Simulation summary

At the SevenNet-0 (machine-learned potential) level, hexagonal Cu₅In₃ (P-6m2, hexagonal) shows an arithmetic mean of the Voigt and Reuss shear moduli of 14.76 GPa, an isotropic Young's modulus in the Voigt–Reuss–Hill (VRH) scheme of 42.14 GPa, an elastic stiffness coefficient c11 of 128.8 GPa, an elastic stiffness coefficient c12 of 106.2 GPa, an elastic stiffness coefficient c13 of 68.33 GPa and an elastic stiffness coefficient c33 of 136.8 GPa. According to LDA, rhombohedral PbZnSe₂ (R-3m, rhombohedral) has an arithmetic mean of the Voigt and Reuss shear moduli of 12.62 GPa, an isotropic Young's modulus in the Voigt–Reuss–Hill (VRH) scheme of 33.06 GPa, an elastic stiffness coefficient c11 of 72.73 GPa, an elastic stiffness coefficient c12 of 27.28 GPa, an elastic stiffness coefficient c13 of 17.80 GPa and an elastic stiffness coefficient c33 of 26.61 GPa. According to MACE-MPA-0 (machine-learned potential), trigonal HfMoN₂ (P3m1, trigonal) has an arithmetic mean of the Voigt and Reuss shear moduli of 146.6 GPa, an isotropic Young's modulus in the Voigt–Reuss–Hill (VRH) scheme of 381.0 GPa, an elastic stiffness coefficient c11 of 501.3 GPa, an elastic stiffness coefficient c12 of 202.4 GPa, an elastic stiffness coefficient c13 of 207.6 GPa and an elastic stiffness coefficient c33 of 632.9 GPa. At the MACE-MPA-0 (machine-learned potential) level, trigonal TiNb₂CN₂ (P-3m1, trigonal) shows an arithmetic mean of the Voigt and Reuss shear moduli of 136.3 GPa, an isotropic Young's modulus in the Voigt–Reuss–Hill (VRH) scheme of 354.7 GPa, an elastic stiffness coefficient c11 of 462.8 GPa, an elastic stiffness coefficient c12 of 208.9 GPa, an elastic stiffness coefficient c13 of 219.1 GPa and an elastic stiffness coefficient c33 of 449.4 GPa. At the PBEsol level, trigonal LuYAl₂O₆ (P-3m1, trigonal) (remark: doubtful) shows an arithmetic mean of the Voigt and Reuss shear moduli of 92.61 GPa, an isotropic Young's modulus in the Voigt–Reuss–Hill (VRH) scheme of 239.2 GPa, an elastic stiffness coefficient c11 of 281.9 GPa, an elastic stiffness coefficient c12 of 128.6 GPa, an elastic stiffness coefficient c13 of 153.4 GPa and an elastic stiffness coefficient c33 of 290.5 GPa. At the PET-OMat-S (machine-learned potential) level, Cd5S2Se2Te (R3m) shows an arithmetic mean of the Voigt and Reuss shear moduli of 15.35 GPa, an isotropic Young's modulus in the Voigt–Reuss–Hill (VRH) scheme of 41.31 GPa, an elastic stiffness coefficient c11 of 65.44 GPa, an elastic stiffness coefficient c12 of 36.13 GPa, an elastic stiffness coefficient c13 of 30.67 GPa and an elastic stiffness coefficient c33 of 76.51 GPa. According to PBEsol, LiZnN (F-43m) has an arithmetic mean of the Voigt and Reuss shear moduli of 93.04 GPa, an isotropic Young's modulus in the Voigt–Reuss–Hill (VRH) scheme of 224.1 GPa, an elastic stiffness coefficient c11 of 291.6 GPa, an elastic stiffness coefficient c12 of 43.73 GPa and an elastic stiffness coefficient c44 of 76.69 GPa. At the EAM (force field) level, trigonal Co₅Ni₂Cu (P3m1, trigonal) shows an arithmetic mean of the Voigt and Reuss shear moduli of 67.70 GPa, an isotropic Young's modulus in the Voigt–Reuss–Hill (VRH) scheme of 179.1 GPa, an elastic stiffness coefficient c11 of 268.0 GPa, an elastic stiffness coefficient c12 of 143.2 GPa, an elastic stiffness coefficient c13 of 96.71 GPa and an elastic stiffness coefficient c33 of 304.9 GPa. At the PET-OMat-S (machine-learned potential) level, rhombohedral Y₂Sc₂InN₅ (R3m, rhombohedral) shows an arithmetic mean of the Voigt and Reuss shear moduli of 105.8 GPa, an isotropic Young's modulus in the Voigt–Reuss–Hill (VRH) scheme of 262.1 GPa, an elastic stiffness coefficient c11 of 325.5 GPa, an elastic stiffness coefficient c12 of 97.60 GPa, an elastic stiffness coefficient c13 of 81.09 GPa and an elastic stiffness coefficient c33 of 330.6 GPa. At the Stillinger-Weber (force field) level, trigonal Cd₂Hg₂S₃Se (P3m1, trigonal) shows an arithmetic mean of the Voigt and Reuss shear moduli of 29.80 GPa, an isotropic Young's modulus in the Voigt–Reuss–Hill (VRH) scheme of 76.77 GPa, an elastic stiffness coefficient c11 of 102.7 GPa, an elastic stiffness coefficient c12 of 40.60 GPa, an elastic stiffness coefficient c13 of 37.25 GPa and an elastic stiffness coefficient c33 of 107.7 GPa. According to MACE-MPA-0+D3(BJ) (machine-learned potential), trigonal InGa₃Se₂S₂ (P3m1, trigonal) has an arithmetic mean of the Voigt and Reuss shear moduli of 22.68 GPa, an isotropic Young's modulus in the Voigt–Reuss–Hill (VRH) scheme of 56.26 GPa, an elastic stiffness coefficient c11 of 85.45 GPa, an elastic stiffness coefficient c12 of 26.33 GPa, an elastic stiffness coefficient c13 of 10.51 GPa and an elastic stiffness coefficient c33 of 65.91 GPa. At the MACE-MPA-0+D3(BJ) (machine-learned potential) level, trigonal LaBiAl₂O₆ (P-3m1, trigonal) shows an arithmetic mean of the Voigt and Reuss shear moduli of 28.43 GPa, an isotropic Young's modulus in the Voigt–Reuss–Hill (VRH) scheme of 80.42 GPa, an elastic stiffness coefficient c11 of 151.8 GPa, an elastic stiffness coefficient c12 of 149.4 GPa, an elastic stiffness coefficient c13 of 144.4 GPa and an elastic stiffness coefficient c33 of 289.6 GPa.